Calculated properties

With r²SCAN+rVV10, we obtain for rhombohedral Ga<sub>2</sub>CaP<sub>2</sub>O<sub>7</sub> in R32 (on the lattice of CaGa2As2O7) a calculated energy band gap of 3.68 eV.